{"compound": "ZnIn4P4S(11-20)", "space_group": "R3m", "system": "thickness t = 4.1 Å", "method": "PBEsol", "ionization potential [eV]": 5.41}
{"compound": "Mo-W-Ir-Ni compound Mo3W3Ir4Ni2", "space_group": "Imm2", "method": "r²SCAN", "cell volume per atom [A^3/atom]": 14.4}
{"compound": "ZrF4", "space_group": "Ccce", "system": "sheet, 3 layers", "method": "r2SCAN+D3(BJ)-ATM", "effective mass of electrons [m0]": 2.47}
{"compound": "A15 Mo3Sn", "space_group": "Pm-3n", "system": "Pt substituting for Mo, 1 in 24", "method": "HSE06", "energy of substitution [eV]": 0.63}
{"compound": "Zr-Pt-Pd-Zn compound Zr3Pt2PdZn3", "space_group": "P31m", "method": "HSE06", "density of electronic states g(E) within roughly 0.4 eV on either side of the Fermi level [states/eV per atom]": 0.512}
{"compound": "titanium vanadium germanide (TiVGe)", "space_group": "P4/nmm", "system": "(100) face, thickness t = 10.6 Å", "method": "HSE06", "computed Eg [eV]": 0.00}
{"compound": "T′-La2CuO4", "space_group": "I4/mmm", "method": "PBEsol+DMFT", "highest long-lived on-site d-electron moment in the paramagnetic (PM) phase [Bohr magnetons]": 0.151, "largest instantaneous d-shell magnetic moment [Bohr magnetons]": 0.727}
{"compound": "Ca-Ti-In-Ga compound CaTi2InGa3", "space_group": "Fmm2", "method": "PET-OMat-S (machine-learned potential)", "VRH shear modulus G [GPa]": 40.96, "Hill-averaged Young's modulus [GPa]": 102.9, "highest Γ-point phonon frequency of the simulation cell [cm⁻¹]": 261.1, "energy relative to the composition-weighted average of CaTi2Ga4 and CaTi2In4 in their I4/mmm forms [meV/atom]": 18.80, "isotropic Poisson ratio (VRH)": 0.256, "vL (polycrystal) [km s⁻¹]": 4.686}
{"compound": "Cr-Pt-Al compound CrPt2Al4", "space_group": "C2/m", "system": "silicon atom occupying an aluminum lattice site (11-fold site), 1 of 24 replaced", "method": "HSE06", "remark": "doubtful", "total spin moment per cell [Bohr magnetons]": 0.076}
{"compound": "GaSiO3", "space_group": "P-31m", "system": "(10-10) surface, 8.1 Å film", "method": "MS-B86bl", "electron affinity (EA) [eV]": 3.83}
{"compound": "Ti-Au-Cu compound TiAu2Cu", "space_group": "P4/mmm", "method": "PET-OMat-S (machine-learned potential)", "lowest zone-center optical phonon frequency (negative if imaginary) [cm⁻¹]": 77.43}
{"compound": "Sr-Mg-Ag compound SrMgAg", "space_group": "Pnma", "system": "(100) face, thickness t = 7.7 Å", "method": "LDA", "remark": "doubtful", "density of electronic states g(E) within roughly 0.2 eV on either side of the Fermi level [states/eV per atom]": 0.612}
{"compound": "Nb3V5", "space_group": "Cmmm", "method": "PBEsol", "computed Eg [eV]": 0.00}
{"compound": "zirconium zinc nitride (Zr2ZnN)", "space_group": "Cmcm", "system": "(001) face, thickness t = 4.4 Å", "method": "HSE06", "workfunction [eV]": 3.21}
{"compound": "Sn-Hg-Bi compound Sn2HgBi2", "space_group": "P-1", "system": "(001) face, thickness t = 5.7 Å", "method": "HSE12", "remark": "doubtful", "density of electronic states g(E) within roughly 0.2 eV on either side of the Fermi level [states/eV per atom]": 0.455}
{"compound": "titanium tantalum niobium carbide (Ti2TaNbC3)", "space_group": "R3m", "system": "(11-20) face, thickness t = 7.7 Å", "method": "BLYP", "density of electronic states g(E) within roughly 0.2 eV on either side of the Fermi level [states/eV per atom]": 0.560}
{"compound": "barium magnesium sulfide (BaMg2S3)", "space_group": "Immm", "method": "PBEsol", "cell volume per atom [A^3/atom]": 22.5}
{"compound": "BaIrO5", "space_group": "P-1", "method": "HSE12s", "density of electronic states g(E) within roughly 0.4 eV on either side of the Fermi level [states/eV per atom]": 0.231}
{"compound": "In-Sn compound In2Sn5", "space_group": "Immm", "method": "HSE06", "remark": "doubtful: it includes the strain energy of another functional's geometry", "E_f [eV per atom]": 0.14}
{"compound": "Ir-Co-Ru compound Ir12CoRu2", "space_group": "I4/m", "method": "PET-OMat-S (machine-learned potential)", "VRH shear modulus G [GPa]": 207.2, "Hill-averaged Young's modulus [GPa]": 510.3, "C11 [GPa]": 562.8, "C12 [GPa]": 178.2, "C13 [GPa]": 210.6, "C33 [GPa]": 527.5}
{"compound": "Nb4WC2N3", "space_group": "P3m1", "method": "PBEsol", "C33 [GPa]": 758.5, "C44 [GPa]": 168.3, "isotropic Poisson ratio (VRH)": 0.254}
{"compound": "nickel silicide (Ni2Si)", "space_group": "P4/nmm", "system": "(100) face, thickness t = 15.3 Å", "method": "PBEsol", "computed Eg [eV]": 0.00, "experimental value": "bulk Ni2Si (Pnma): band gap 0 eV (metallic, no gap)"}
{"compound": "Au-Cu-Sn compound Au5CuSn6", "space_group": "P-31m", "system": "(11-20) face, thickness t = 11.2 Å", "method": "r²SCAN", "average nearest-neighbour interatomic distance [angstrom]": 2.724, "distance between the top and bottom atomic planes of the slab [angstrom]": 9.632, "closest atom–atom distance [angstrom]": 2.626}
{"compound": "SrAs3", "space_group": "C2/m", "system": "Ge substituting for As (6-fold site), 4.17% Ge", "method": "PBEsol", "density of electronic states g(E) within roughly 0.4 eV on either side of the Fermi level [states/eV per atom]": 0.153}